Computed values

- monoclinic Ag2AlF6 in P21/c, monoclinic: r2SCAN spontaneous magnetization 0.092 T, spin polarization of the density of states at the Fermi level -100 %
- triclinic NpMoO4(OH)2 in P-1, triclinic: r2SCAN spontaneous magnetization 0.31 T
- monoclinic Na3MnBr6 in C2/c, monoclinic: r2SCAN+U+rVV10 spontaneous magnetization 0.16 T
- monoclinic Cs3Bi2PuS6 in C2/m, monoclinic: r2SCAN+rVV10 spontaneous magnetization 0.16 T
- monoclinic Gd2ICl5 in Pm, monoclinic: r2SCAN+rVV10 spontaneous magnetization 0.76 T
- BaNp2F11 in Ima2: r2SCAN+U spontaneous magnetization 0.21 T
- orthorhombic Eu5In2Sb6 in Pbam, orthorhombic: r2SCAN+rVV10 spontaneous magnetization 0.99 T, spin polarization of the density of states at the Fermi level 71 %
- tetragonal Sr3CaMn2FeO10 in I4mm, tetragonal: r2SCAN+U spontaneous magnetization 0.59 T, spin polarization of the density of states at the Fermi level 99 %
- tetragonal Ti3Ni2Rh in P4/mmm, tetragonal: r2SCAN spontaneous magnetization 0.11 T, spin polarization of the density of states at the Fermi level 8 %
- rhombohedral CaPu2F7 in R-3m, rhombohedral: r2SCAN spontaneous magnetization 0.80 T, spin polarization of the density of states at the Fermi level 100 %
- monoclinic Ni7Rh3 in C2/m, monoclinic: r2SCAN spontaneous magnetization 0.87 T, spin polarization of the density of states at the Fermi level -65 %
- cubic Li4LaCu3F12 in Im-3, cubic: r2SCAN spontaneous magnetization 0.11 T, spin polarization of the density of states at the Fermi level -100 %
- CaCdFeF6 in P42nm: r2SCAN+U spontaneous magnetization 0.36 T
- NiRhPt in I4mm: r2SCAN spontaneous magnetization 0.66 T, spin polarization of the density of states at the Fermi level -51 %
- Cs3(O2)2 in Fdd2: r2SCAN+rVV10 spontaneous magnetization 0.071 T
- triclinic CsPbPuCl6 in P1, triclinic: r2SCAN+rVV10 spontaneous magnetization 0.21 T
- tetragonal CrCo3Ni12 in P4/mmm, tetragonal: r2SCAN spontaneous magnetization 1.15 T, spin polarization of the density of states at the Fermi level -33 %
- rhombohedral KTl2VCl6 in R-3, rhombohedral: r2SCAN+U+rVV10 spontaneous magnetization 0.083 T
- CuSb3(PO4)6 in R3: r2SCAN spontaneous magnetization 0.053 T
- Eu3AuO6 in P-1: r2SCAN spontaneous magnetization 1.47 T
- monoclinic Sr2CrAmO6 in P21/c, monoclinic: r2SCAN+U spontaneous magnetization 0.62 T
- rhombohedral Na3HgF6 in R3, rhombohedral: r2SCAN spontaneous magnetization 0.082 T, spin polarization of the density of states at the Fermi level -100 %
- orthorhombic MoCrRuPt in Pmmm, orthorhombic: r2SCAN spontaneous magnetization 0.34 T, spin polarization of the density of states at the Fermi level -42 %
- monoclinic C14H6CaCuN2O8 in P21/c, monoclinic: r2SCAN+rVV10 spontaneous magnetization 0.035 T
- tetragonal V2Fe3 in I4/mmm, tetragonal: r2SCAN spontaneous magnetization 0.74 T, spin polarization of the density of states at the Fermi level 15 %
- tetragonal CuIn2S4 in I-4, tetragonal: r2SCAN spontaneous magnetization 0.058 T, spin polarization of the density of states at the Fermi level -59 %
- NpHBr5 in C2/c: r2SCAN+rVV10 spontaneous magnetization 0.16 T
- monoclinic CuPuSnS3 in P21/m, monoclinic: r2SCAN spontaneous magnetization 0.42 T
- triclinic CuMoF6 in P-1, triclinic: r2SCAN+U spontaneous magnetization 0.11 T
- hexagonal SrSc5Al3 in P63/mcm, hexagonal: r2SCAN spontaneous magnetization 0.082 T, spin polarization of the density of states at the Fermi level 51 %
- orthorhombic Cu2InF6 in Pnnm, orthorhombic: r2SCAN spontaneous magnetization 0.095 T
- Eu3Ge2As4 in P21/c: r2SCAN+rVV10 spontaneous magnetization 1.07 T, spin polarization of the density of states at the Fermi level 76 %